Calculated properties

According to PBEsol, Si8TaW3 in Cmmm, no. 65 has a formation energy of -0.46 eV/atom.
At the SevenNet-l3i5 (machine-learned potential) level, CO8Si2Sn in P3m1, no. 156 shows a formation energy of -1.84 eV/atom.
At the PBE level, Co2Cu in P-6m2, no. 187 shows a formation energy of 0.08 eV/atom.
According to r2SCAN, Ta2WC3 in P-3m1 has a formation energy of -0.39 eV/atom.
According to PET-OMat-S (machine-learned potential), ordered AlP0.8Sb0.2 in I-4, no. 82 has a formation energy of -0.51 eV/atom.
At the PBE level, InGa2Sb2As in Imm2 (remark: doubtful: it includes the strain energy of another functional's geometry) shows a formation energy of -0.15 eV/atom.
According to PBE, AlLuO6Sc2 in R3, no. 146 has a formation energy of -3.31 eV/atom.
According to PET-OMat-S (machine-learned potential), Ir5Pt3Si8 in Cm, no. 8 has a formation energy of -0.73 eV/atom.
According to rev-vdW-DF2, MnPTe3 in C2/m, no. 12 has a formation energy of 0.03 eV/atom.
According to MACE-MPA-0 (machine-learned potential), antiperovskite BPbSc3 has a formation energy of -0.48 eV/atom.
At the MACE-MPA-0 (machine-learned potential) level, ordered CdS0.625Se0.375 in P3m1, no. 156 shows a formation energy of -0.63 eV/atom.
At the PBE level, TaW3O8 in Cmmm shows a formation energy of -2.03 eV/atom.
According to PBE, AsO6Pb2V in P4/mmm, no. 123 (remark: doubtful: it includes the strain energy of another functional's geometry) has a formation energy of -1.37 eV/atom.
According to TPSS, AgNb in Pmma, no. 51 (remark: doubtful: it includes the strain energy of another functional's geometry) has a formation energy of 0.26 eV/atom.
At the PBE+D3(BJ) level, Mo2ReS8Zr in P3m1, no. 156 shows a formation energy of -0.93 eV/atom.
According to PBE, NaCl-type zinc telluride (remark: doubtful: it includes the strain energy of another functional's geometry) has a formation energy of -0.15 eV/atom. Experiment gives ZnTe (F-43m) a formation enthalpy of -28.5 kcal/mol, or -0.618 eV/atom (298 K).